When B2TaNbO8 [No. 119] is calculated with DFT-PBEsol, the harmonic mean of the directional hole effective masses is 1.827 m_e and the energy relative to the composition-weighted average of BNbO4 and BTaO4 in their I41/amd forms is 0.010 meV/atom.
When KMg2Zn2AsO3 [No. 38] is calculated with WC (remark: doubtful), the harmonic mean of the directional hole effective masses is 0.532 m_e.